Ti4ON (P2/m), (101) surface by DFT-r2SCAN → E_surf 2.24 J/m2